DFT results

SrCuO2 (Cmcm), Ca substituting for Sr, 1 in 8 | DFT-r2SCAN | energy of substitution: -0.06 eV